| formula | space group | case | functional | result |
|---|---|---|---|---|
| ordered Al0.5Ga0.5N | P3m1, no. 156 | ε_[11-20] = +1.2%, uniaxial | DFT-HSE06 | a 3.131 Å; lattice constant c 15.32 Å; D_calc 4.738 g/cm3; avg. NN distance r_NN 1.907 Å; min. Ga–1NN distance 1.928 Å; d_max from Ga to its first coordination shell 1.957 Å |
| HfTi2C2 | P3m1, no. 156 | - | DFT-PBEsol | a 3.130 Å; lattice constant c 15.42 Å; D_calc 7.573 g/cm3; avg. NN distance r_NN 2.131 Å |
| ordered Ge0.25Si0.75 | P-4m2, no. 115 | - | DFT-r2SCAN | a 3.883 Å; lattice constant c 10.98 Å; D_calc 3.147 g/cm3; avg. NN distance r_NN 2.372 Å |
| PtNiSi | P4/nmm, no. 129 | - | DFT-r2SCAN | a 3.554 Å; lattice constant c 6.008 Å; D_calc 12.33 g/cm3; avg. NN distance r_NN 2.323 Å |
| BeHgZn2Se4 | R3m, no. 160 | ε_[0001] = +1%, uniaxial | DFT-r2SCAN | a 3.976 Å; lattice constant c 40.26 Å; D_calc 5.929 g/cm3; avg. NN distance r_NN 2.403 Å; min. Be–1NN distance 2.224 Å; d_max from Be to its first coordination shell 2.386 Å |
| TeSe3O | P1, no. 1 | under an applied pressure of 4 GPa | DFT-PBEsol | a 3.959 Å; cell parameter along the b axis 5.984 Å; lattice constant c 9.202 Å; D_calc 6.035 g/cm3; avg. NN distance r_NN 2.267 Å; min. O–1NN distance 2.010 Å |
| Zr2Co2Ni | Immm, no. 71 | -1.6% isotropic strain within the (001) plane | DFT-r2SCAN | a 3.891 Å; cell parameter along the b axis 4.952 Å; lattice constant c 7.630 Å; D_calc 8.109 g/cm3; avg. NN distance r_NN 2.426 Å; min. Co–1NN distance 2.269 Å |
| HgInTeI | P3m1, no. 156 | +1.6% isotropic strain within the (0001) plane | HSE06+D3 | a 4.407 Å; lattice constant c 9.044 Å; D_calc 6.222 g/cm3; avg. NN distance r_NN 2.805 Å; min. In–1NN distance 2.673 Å; d_max from In to its first coordination shell 2.855 Å |
| GaAl4BP6 | Cm, no. 8 | ε_[010] = +3%, uniaxial | DFT-r2SCAN | a 19.43 Å; cell parameter along the b axis 3.850 Å; lattice constant c 6.164 Å; D_calc 2.697 g/cm3; avg. NN distance r_NN 2.245 Å; min. P–1NN distance 1.986 Å |
| CaLaAuSSe2 | Cmcm | at 2 GPa | DFT-r2SCAN | a 4.089 Å; cell parameter along the b axis 13.24 Å; lattice constant c 10.69 Å; D_calc 6.494 g/cm3; avg. NN distance r_NN 2.690 Å; min. Au–1NN distance 2.567 Å |
| Hf4Te3SeH4I4 | R3m, no. 160 | - | r2SCAN+rVV10 | a 7.445 Å; lattice constant c 22.25 Å; D_calc 7.870 g/cm3; avg. NN distance r_NN 2.512 Å |
| Ta2Sn3S6Se4 | P3m1, no. 156 | under an applied pressure of 1.5 GPa | r2SCAN+rVV10 | a 3.588 Å; lattice constant c 29.45 Å; D_calc 6.200 g/cm3; avg. NN distance r_NN 2.559 Å; min. Sn–1NN distance 2.548 Å; d_max from Sn to its first coordination shell 2.646 Å |